Calculated properties

Within PET-OMat-S (machine-learned potential), CoPtPdNi (I-4m2) is found to have an elastic tensor component C$_{44}$ of 115.7 GPa, a Poisson's ratio (Voigt–Reuss–Hill average) of 0.286, a longitudinal sound velocity v$_l$ (polycrystalline) of 4.693 km s⁻¹, a v$_t$ (polycrystal) of 2.569 km s⁻¹ and a Debye temperature Θ$_D$ from the average sound velocity of 360.3 K.
A bismuth-for-zirconium substitution in tetragonal zirconium monosulfide (P4/nmm) (1 in 16) was studied in OFR2, where its density of states within about 0.4 eV of the Fermi energy equals 0.574 states/eV per atom.
Within GGA-PBEsol, V4Fe5Al (P4/mmm) (remark: without LO-TO splitting) is found to have an ω$_{max}$(Γ) of 390 1/cm.
An arsenic-for-bismuth substitution in hexagonal Bi1 C3 Ti4 (P6$_3$/mmc) (12.5% As) was studied in GGA-PBEsol, where its density of states within about 0.4 eV of the Fermi energy equals 0.446 states/eV per atom.
tetragonal intermetallic Zr$_4$CuGa (P4/mcc) was studied in r2SCAN+rVV10, where its E$_{form}$ equals -0.31 eV/atom.
A neutral boron interstitial in orthorhombic lanthanum rhodium germanide La$_2$RhGe (Amm2) (24-atom cell, from the pure elements) was studied in vdW-DF3-opt2 (remark: doubtful: it includes the strain energy of another functional's geometry), where its defect formation enthalpy ΔH$_f$ equals 0.15 eV.
Within r2SCAN+D3(BJ), a sheet of ZrPtSSe3 (Pm) (2 layers) (remark: doubtful) is found to have an ionization potential of 5.55 eV.
A neutral vacant sulfur site (site 3 of 7) in triclinic Mg1 S7 Te1 Zn7 (P1) (32-atom cell, from the pure elements) was studied in r2SCAN+D3(BJ) (remark: doubtful: it includes the strain energy of another functional's geometry), where its defect formation enthalpy ΔH$_f$ equals 4.24 eV.
Within HISS, SO3 (P21/c) is found to have a computed widest DOS gap near the Fermi level E$_F$ of 8.683 eV and a computed energy gap between occupied and unoccupied states of 8.683 eV.
A nanosheet of trigonal Ce1 H2 O6 P2 (P$\bar{3}$m1) (1 layer) was studied in MACE-MPA-0+D3(BJ) (machine-learned potential), where its E$_{form}$ equals -2.24 eV/atom.
tetragonal strontium gold oxide Sr$_4$Au$_2$O (I4/mmm) was studied in TM, where its density of states within about 0.4 eV of the Fermi energy equals 0.524 states/eV per atom.
Within TM, a nitrogen-for-oxygen substitution (site 3 of 3) in orthorhombic lithium magnesium indium oxide LiMgInO$_3$ (Imm2) (1 in 15) is found to have a net μ$_{spin}$ per cell of 1 μ_B and a largest single-site spin moment (m$_{max}$) of 0.525 μ_B.
A bromine-for-sulfur substitution (next to 2 Ti and 1 Zr) in monoclinic zirconium titanium sulfide ZrTiS$_4$ (C2/m) (1 in 24) was studied in r2SCAN+D3(BJ) (remark: doubtful), where its net μ$_{spin}$ per cell equals 0.473 μ_B and its largest single-site spin moment (m$_{max}$) equals 0.145 μ_B.
A neutral vacant titanium site in cubic dititanium carbide (Fd$\bar{3}$m) (24-atom cell, Ti-rich) was studied in GGA-PBEsol, where its defect formation enthalpy ΔH$_f$ equals 5.22 eV.
Within GGA-PBEsol, a (10$\bar{1}$0)-oriented film of intermetallic Hf$_2$Ni$_4$ZnIn (about 7 Å thick, with Co for the outermost Ni) is found to have an average nearest-neighbor distance of 2.387 Å, a vertical distance between the top and bottom atoms of 5.745 Å and a distance from a substituted site to the nearest host atom in the film of 2.330 Å.
A neutral vacant germanium site (site 1 of 4) in monoclinic Ge4 Se2 Sn3 Te5 (Cm) (42-atom cell) was studied in r²SCAN, where its avg. 1NN radial relaxation around the defect (+ outward, − inward) equals 0.089 Å and its maximum atomic displacement in the host lattice equals 0.286 Å.
Within r2SCAN+D3(BJ)-ATM, Nb substituting for Sn in MgSc6SnN8 (P-42m) (1 in 4) (remark: doubtful: it includes the strain energy of another functional's geometry) is found to have a substitutional energy of -1.99 eV.
A neutral fluorine self-interstitial in trigonal sodium tin gallium fluoride NaSnGaF$_6$ (P312) (27-atom cell) was studied in WC, where its net μ$_{spin}$ per cell equals 1 μ_B and its largest single-site spin moment (m$_{max}$) equals 0.490 μ_B.
An arsenic-for-tellurium substitution (site 1 of 2) in tetragonal Cu2 La1 O2 Te2 Y1 (P4mm) (1 in 8) was studied in HSE, where its computed widest DOS gap near the Fermi level E$_F$ equals 1.776 eV and its computed energy gap between occupied and unoccupied states equals 0.000 eV.
The (010) surface of Ba2Sr3Pd (Immm) (11.9 Å film) was studied in HSE12, where its density of states within about 0.2 eV of the Fermi energy equals 0.711 states/eV per atom.
Within HSE, a chromium-for-copper substitution (site 1 of 2) in triclinic copper platinum fluoride CuPtF$_6$ (P$\bar{1}$) (1 in 6) is found to have a net μ$_{spin}$ per cell of 7 μ_B and a largest single-site spin moment (m$_{max}$) of 2.581 μ_B.
Within MS0, monoclinic intermetallic Y$_8$FeGa$_2$ (C2/m) is found to have a computed electronic band gap of 0.00 eV.
Within MACE-MPA-0 (machine-learned potential), rhombohedral Be3 Hg1 S1 Te3 (R3m) is found to have an E$_{form}$ of -0.34 eV/atom.
Within r²SCAN, cubic barium tin bismuth oxide Ba$_2$SnBiO$_6$ (Fm$\bar{3}$m) is found to have a volume of 15.5 A^3/atom.
A tin-for-titanium substitution (site 3 of 3) in rhombohedral titanium gallium nitride Ti$_5$Ga$_2$N$_3$ (R$\bar{3}$m) (20% Sn) was studied in HSE, where its density of states within about 0.4 eV of the Fermi energy equals 0.293 states/eV per atom.
Within r²SCAN, a neutral Ir vacancy (site 3 of 3) in MgMo4Ir5 (P4/mmm) (40-atom cell, from the pure elements) (remark: doubtful) is found to have a defect formation enthalpy ΔH$_f$ of 3.41 eV.
Within r²SCAN, orthorhombic intermetallic Ag$_7$Cu (Cmmm) is found to have an E$_{form}$ of 0.04 eV/atom.
Within r²SCAN, the tetragonal intermetallic MoRhPt(110) surface (I4mm) (9.7 Å film) is found to have a workfunction of 4.83 eV.
tetragonal intermetallic Rh$_3$Mg$_2$In (P4/mmm) was studied in GGA-PBEsol, where its density of states within about 0.4 eV of the Fermi energy equals 0.507 states/eV per atom.
orthorhombic thallium lead bromide TlPbBr$_3$ (Cmcm) was studied in HSE, where its volume equals 36.2 A^3/atom.
Within HISS, orthorhombic silver tin titanium sulfide Ag$_2$SnTiS$_4$ (Pmn2$_1$) is found to have a computed lowest direct band-gap energy E$_{dir}$ of 2.111 eV and a hole effective mass m$_h$* harmonically averaged over directions of 0.915 m₀.
tetragonal scandium gallium nitride Sc$_3$Ga$_5$N$_8$ (I$\bar{4}$m2) was studied in HLE17, where its hole effective mass m$_h$* harmonically averaged over directions equals 1.726 m₀ and its median optical transition energy equals 6.336 eV.